Simulation summary

DFT-r2SCAN predicts that Na4MgTe2Br2 in #139 has an ε∞ (isotropic average) of 4.264.